Crystal, Symmetry, Method, Volume [Å³/atom]
cubic perovskite BaSiO3, Pm-3m, SCAN, 11